At the LDA level, Pca2_1 ZrO₂:Y with 6.25% Y on the cation sublattice and 1.56% compensating plus 3.12% uncompensated V_O on the O sublattice (stress-free, one quasi-random Zr30Y2O61 cell, uniform polarization reversal with oxygen crossing the cation planes, through Pbcm) (remark: the same calculation in r2SCAN+rVV10 missed its lab check; real films switch at far lower fields) shows an intrinsic coercive field from the path's steepest slope (forward) of 13.0 MV/cm and an intrinsic coercive field from the path's steepest slope (backward) of 11.6 MV/cm.
At the PBEsol level, Hf₀.₅Zr₀.₅O₂ (polar orthorhombic Pca2₁) doped with Mg on 3.12% of the cation sublattice and charge-balanced by vacancies on 1.56% of O sites ((111) film at -3% biaxial strain, one quasi-random Zr16Hf15MgO63 cell, uniform polarization reversal with oxygen crossing the cation planes, through Pbcm) (remark: the same calculation in r2SCAN+rVV10 missed its lab check; real films switch at far lower fields) shows an intrinsic coercive field from the path's steepest slope (forward) of 14.7 MV/cm and an intrinsic coercive field from the path's steepest slope (backward) of 15.1 MV/cm.
At the PBEsol level, GaN (wurtzite), B content 16.7% of cation sites ((0001) film at 0% biaxial strain, one quasi-random Ga40B8N48 cell, uniform polarization reversal through the layered hexagonal structure) (remark: the same calculation in r2SCAN+rVV10 missed its lab check; real films switch at far lower fields) shows an intrinsic coercive field from the path's steepest slope (forward) of 37.8 MV/cm and an intrinsic coercive field from the path's steepest slope (backward) of 36.5 MV/cm.
At the r²SCAN level, GaN (wurtzite), Sc content 8.33% of cation sites ((0001) film at 0% biaxial strain, one quasi-random Ga44Sc4N48 cell, uniform polarization reversal through the layered hexagonal structure) (remark: the same calculation in r2SCAN+rVV10 missed its lab check; real films switch at far lower fields) shows an intrinsic coercive field from the path's steepest slope (forward) of 40.6 MV/cm and an intrinsic coercive field from the path's steepest slope (backward) of 40.7 MV/cm.
According to r²SCAN, Y- and F-doped o-Hf₀.₅Zr₀.₅O₂ (Pca2₁), Y on 6.25% of cation sites and F on 3.12% of anion sites (stress-free, one quasi-random Hf15Zr15Y2O62F2 cell, uniform polarization reversal through the tetragonal structure) (remark: the same calculation in r2SCAN+rVV10 missed its lab check; real films switch at far lower fields) has an intrinsic coercive field from the path's steepest slope (forward) of 12.8 MV/cm and an intrinsic coercive field from the path's steepest slope (backward) of 11.8 MV/cm.
According to PBEsol, Si-substituted Pca2₁ ZrO₂, 3.12% of cation sites (stress-free, one quasi-random Zr31SiO64 cell, uniform polarization reversal with the polar and spacer layers swapping roles) (remark: the same calculation in r2SCAN+rVV10 missed its lab check; real films switch at far lower fields) has an intrinsic coercive field from the path's steepest slope (forward) of 8.3 MV/cm and an intrinsic coercive field from the path's steepest slope (backward) of 8.4 MV/cm.
According to LDA, polar orthorhombic (Pca21) Hf0.5Zr0.5O2 with Lu on 6.25% of the cation sites and Ta on 6.25% of the cation sites (stress-free, one quasi-random Hf14Zr14Lu2Ta2O64 cell, uniform polarization reversal through the tetragonal structure) (remark: the same calculation in r2SCAN+rVV10 missed its lab check; real films switch at far lower fields) has an intrinsic coercive field from the path's steepest slope (forward) of 13.9 MV/cm and an intrinsic coercive field from the path's steepest slope (backward) of 14.1 MV/cm.
At the LDA level, polar orthorhombic (Pca21) ZrO2 with Ti on 6.25% of the cation sites ((001) film at +2% biaxial strain, one quasi-random Zr30Ti2O64 cell, uniform polarization reversal with the polar and spacer layers swapping roles) (remark: the same calculation in r2SCAN+rVV10 missed its lab check; probably an upper bound; real films switch at far lower fields) shows an intrinsic coercive field from the path's steepest slope (forward) of 33.8 MV/cm and an intrinsic coercive field from the path's steepest slope (backward) of 26.5 MV/cm.